Simulation summary

Calculations on trigonal C4V3W (P-3m1, trigonal) with PET-MAD-S 1.6 (machine-learned potential) yield a frequency of the lowest Γ-point optical mode (negative values denote imaginary frequencies) of 117.5 1/cm.
Calculations on rocksalt NTi (Fm-3m, cubic) (biaxial ε∥ = -0.75%, (001) plane) with GFN1-xTB (tight binding) yield a frequency of the lowest Γ-point optical mode (negative values denote imaginary frequencies) of 265.5 1/cm.
Calculations on rhombohedral Fe2HfO6Sr (R32, rhombohedral) with MACE-MPA-0 (machine-learned potential) yield a frequency of the lowest Γ-point optical mode (negative values denote imaginary frequencies) of -220.1 1/cm.
With PBE, we obtain for 3C-CSi (F-43m, cubic) (+2% strain along the [001] axis, no transverse cell relaxation) a frequency of the lowest Γ-point optical mode (negative values denote imaginary frequencies) of 757.2 1/cm.
Calculations on trigonal Mg2O3Zn (P-3m1, trigonal) (-2.4% [0001] uniaxial strain) with RPBE+D4 yield a frequency of the lowest Γ-point optical mode (negative values denote imaginary frequencies) of 144.1 1/cm, an average high-frequency dielectric constant of 3.727, a direction-averaged n(0) of 1.931 and a birefringence (ne − no) of -0.034.
Calculations on orthorhombic NbO6Pb2Ti (Pmm2, orthorhombic) with MACE-MPA-0 (machine-learned potential) yield a frequency of the lowest Γ-point optical mode (negative values denote imaginary frequencies) of 34.25 1/cm.
With PBE, we obtain for BaAlSiH (P3m1) a frequency of the lowest Γ-point optical mode (negative values denote imaginary frequencies) of 137.9 1/cm.
With PET-OMat-S (machine-learned potential), we obtain for Al4Nb3C6 (R-3m) a frequency of the lowest Γ-point optical mode (negative values denote imaginary frequencies) of 89.95 1/cm.
Calculations on tetragonal LaO2SeTi (P4/mmm, tetragonal) with SevenNet-0 (machine-learned potential) yield a frequency of the lowest Γ-point optical mode (negative values denote imaginary frequencies) of -253.9 1/cm.
With PBE, we obtain for tetragonal HfN2Zr (P4/mmm, tetragonal) a frequency of the lowest Γ-point optical mode (negative values denote imaginary frequencies) of 171.5 1/cm.
With PET-MAD-S 1.6+D3(BJ) (machine-learned potential), we obtain for HgZn3Se2Te2 (Pmm2) (+1% uniaxial strain along [100]) a frequency of the lowest Γ-point optical mode (negative values denote imaginary frequencies) of 26.57 1/cm.
Calculations on cubic GaIn3Sb4 (P-43m, cubic) with LDA (remark: doubtful) yield a frequency of the lowest Γ-point optical mode (negative values denote imaginary frequencies) of 40.05 1/cm.
Calculations on hcp Ti (+1.5% equibiaxial strain in (0001), other strain components zero) with r²SCAN yield a frequency of the lowest Γ-point optical mode (negative values denote imaginary frequencies) of 149.8 1/cm.
Calculations on orthorhombic BaCaO6Sn2 (Amm2, orthorhombic) with SevenNet-0 (machine-learned potential) yield a frequency of the lowest Γ-point optical mode (negative values denote imaginary frequencies) of 61.76 1/cm.
With PBEsol, we obtain for cubic LaAlO3 (Pm-3m) (-4.5% uniaxial strain along [111], other dimensions held) a frequency of the lowest Γ-point optical mode (negative values denote imaginary frequencies) of 161.8 1/cm.
With PET-MAD-S 1.6 (machine-learned potential), we obtain for monoclinic HfS4W (Pc, monoclinic) a frequency of the lowest Γ-point optical mode (negative values denote imaginary frequencies) of 68.35 1/cm.
With r²SCAN, we obtain for Sr2HfSnO6 (I4/m) a frequency of the lowest Γ-point optical mode (negative values denote imaginary frequencies) of -69.00 1/cm.
Calculations on cubic CsF3Pb with PBEsol yield a frequency of the lowest Γ-point optical mode (negative values denote imaginary frequencies) of -71.36 1/cm.
With MACE-MPA-0 (machine-learned potential), we obtain for CaCNSb (R3m) a frequency of the lowest Γ-point optical mode (negative values denote imaginary frequencies) of 87.84 1/cm.
Calculations on rhombohedral GaO3Sc (R3c, rhombohedral) (constrained to the InGaO3 lattice) with PET-OMAD-S (machine-learned potential) yield a frequency of the lowest Γ-point optical mode (negative values denote imaginary frequencies) of 144.6 1/cm.
With MEAM (force field), we obtain for TiCo (Pm-3m) (-4.5% biaxial strain in the (001) plane) a frequency of the lowest Γ-point optical mode (negative values denote imaginary frequencies) of 262.0 1/cm.
With PET-OMat-S (machine-learned potential), we obtain for a sheet of VS2 (on the lattice of TaS2) a frequency of the lowest Γ-point optical mode (negative values denote imaginary frequencies) of 183.3 1/cm.
Calculations on D022 TaAl3 (I4/mmm) with PBE yield a frequency of the lowest Γ-point optical mode (negative values denote imaginary frequencies) of 156.4 1/cm.
With SevenNet-0 (machine-learned potential), we obtain for NaLaZr2O6 (P4/mmm) a frequency of the lowest Γ-point optical mode (negative values denote imaginary frequencies) of -89.83 1/cm.